Computed values

PBE0-D3(BJ)//ωB97X-D3(BJ) gives the gas-phase dissociative ionization e⁻ + SiMe3(CF3) → SiMe3⁺ + CF3 + 2 e⁻ (remark: not checked against measurements) an Eth (thermochemical, 0 K) of 10.00 eV. CCSD(T)//ωB97X-D3(BJ) predicts that the gas-phase ion-pair formation e⁻ + AsMe2(NCO) → AsMe2⁺ + NCO⁻ + e⁻ (remark: not checked against measurements) has an Eth (thermochemical, 0 K) of 7.82 eV. B2GP-PLYP-D3(BJ)//ωB97X-D3(BJ) gives the gas-phase dissociative ionization e⁻ + SrO → Sr + O⁺ + 2 e⁻ (remark: not checked against measurements) an Eth (thermochemical, 0 K) of 17.87 eV. CCSD(T)//ωB97X-D3(BJ) gives gas-phase CH3⁺ formation via e⁻ + CH3CHFCH3 → CH3CHF + CH3⁺ + 2e⁻ (parent molecule: 2-fluoropropane) an Eth (thermochemical, 0 K) of 13.70 eV. r2SCAN-D4//ωB97X-D3(BJ) gives the process e⁻ + BH2(NH3) → BH(NH3)⁻ + H (DEA, gas phase, product anion as loosely associated fragments) (remark: not checked against measurements) an Eth (thermochemical, 0 K) of 4.47 eV. B2GP-PLYP-D3(BJ)//ωB97X-D3(BJ) gives the gas-phase dissociative electron attachment e⁻ + B(CH2Ph)Cl2 → B(CH2Ph)Cl + Cl⁻ (remark: not checked against measurements) an Eth (thermochemical, 0 K) of 1.65 eV. B2GP-PLYP-D3(BJ)//ωB97X-D3(BJ) gives the gas-phase ion-pair formation e⁻ + dmap → (CH3)2NCH2CHO⁺ + CH3⁻ + e⁻ (parent molecule: 1-dimethylamino-2-propoxyl radical) (remark: not checked against measurements) an Eth (thermochemical, 0 K) of 8.16 eV. r2SCAN-D4//ωB97X-D3(BJ) predicts that the dissociation of an isolated SiCl2(OH) molecule into SiCl(OH) and Cl⁻ upon capture of a free electron (remark: not checked against measurements) has an Eth (thermochemical, 0 K) of -0.54 eV. r2SCAN-D4//ωB97X-D3(BJ) gives the gas-phase electron-impact dissociative ionization e + RuCl(CO)4 → Ru(CO)4⁺ + Cl + 2e (remark: not checked against measurements) an Eth (thermochemical, 0 K) of 10.60 eV. ωB97M-V//ωB97X-D3(BJ) predicts that the gas-phase ion-pair formation e⁻ + Mo(allyl)(CO) → Mo(allyl)⁻ + CO⁺ + e⁻ (remark: not checked against measurements; a ground state's spin is unsure) has an Eth (thermochemical, 0 K) of 15.09 eV. r2SCAN-D4//ωB97X-D3(BJ) gives the gas-phase dissociative ionization e⁻ + PH2Et → PHEt + H⁺ + 2 e⁻ (remark: not checked against measurements) an Eth (thermochemical, 0 K) of 16.91 eV. ωB97M-V//ωB97X-D3(BJ) predicts that the gas-phase dissociative ionization e⁻ + HfCpF → HfF⁺ + Cp + 2 e⁻ (remark: not checked against measurements; spin-contaminated) has an Eth (thermochemical, 0 K) of 11.41 eV. B2GP-PLYP-D3(BJ)//ωB97X-D3(BJ) gives the gas-phase ion-pair formation e⁻ + SnCl2(NMe2) → SnCl(NMe2)⁺ + Cl⁻ + e⁻ (remark: not checked against measurements; a structure keeps a stray imaginary mode) an Eth (thermochemical, 0 K) of 6.49 eV. ωB97M-V//ωB97X-D3(BJ) predicts that the gas-phase dissociative ionization e⁻ + Al(Me-amd) → Al + Me-amd⁺ (rearranged) + 2 e⁻ (Me-amd: N,N'-dimethylacetamidinato) (remark: not checked against measurements) has an Eth (thermochemical, 0 K) of 12.59 eV. r2SCAN-D4//ωB97X-D3(BJ) predicts that the gas-phase dissociative electron attachment e⁻ + SiOF(OH) → SiO(OH)⁻ + F (remark: not checked against measurements) has an Eth (thermochemical, 0 K) of 3.84 eV. PBE0-D3(BJ)//ωB97X-D3(BJ) predicts that the gas-phase dissociative electron attachment e⁻ + AlMe2(SiMe3) → AlMe(SiMe3)⁻ + CH3 (remark: not checked against measurements) has an Eth (thermochemical, 0 K) of 2.32 eV. r2SCAN-D4//ωB97X-D3(BJ) gives the dissociation of an isolated MnI(CO)4 molecule into Mn(CO)4 and I⁻ upon capture of a free electron (remark: not checked against measurements; a ground state's spin is unsure) an Eth (thermochemical, 0 K) of -0.22 eV. ωB97M-V//ωB97X-D3(BJ) predicts that gas-phase CO⁺ formation via e⁻ + MnI(CO)3 → MnI(CO)2 + CO⁺ + 2e⁻ (remark: not checked against measurements; a ground state's spin is unsure) has an Eth (thermochemical, 0 K) of 14.72 eV. CCSD(T)//ωB97X-D3(BJ) predicts that the TiCl2(OSiH3)⁻ + Cl dissociation channel of electron attachment to an isolated TiCl3(OSiH3) molecule (remark: not checked against measurements; some of this molecule's thresholds have a large triples correction) has an Eth (thermochemical, 0 K) of 2.50 eV. B2GP-PLYP-D3(BJ)//ωB97X-D3(BJ) predicts that the gas-phase electron-impact dissociative ionization e + CoF(NH2) → Co(NH2)⁺ + F + 2e (remark: not checked against measurements) has an Eth (thermochemical, 0 K) of 12.75 eV. B2GP-PLYP-D3(BJ)//ωB97X-D3(BJ) gives the gas-phase dissociative ionization e⁻ + GeCl2(NCMe) → GeCl(NCMe) + Cl⁺ + 2 e⁻ (NCMe: acetonitrile) (remark: not checked against measurements) an Eth (thermochemical, 0 K) of 16.89 eV. ωB97M-V//ωB97X-D3(BJ) gives the gas-phase dissociative ionization e⁻ + InMe(SiH3) → In(SiH3)⁺ + CH3 + 2 e⁻ (remark: not checked against measurements) an Eth (thermochemical, 0 K) of 8.46 eV. B2GP-PLYP-D3(BJ)//ωB97X-D3(BJ) predicts that the gas-phase dissociative ionization e⁻ + Ge(OH)(dmamp) → Ge(OH) + dmamp⁺ (rearranged) + 2 e⁻ (dmamp: 1-dimethylamino-2-methyl-2-propoxo) (remark: not checked against measurements) has an Eth (thermochemical, 0 K) of 9.23 eV. B2GP-PLYP-D3(BJ)//ωB97X-D3(BJ) predicts that the gas-phase dissociative electron attachment e⁻ + MoCp2F2 → MoCpF2⁻ + Cp (remark: not checked against measurements) has an Eth (thermochemical, 0 K) of 1.58 eV.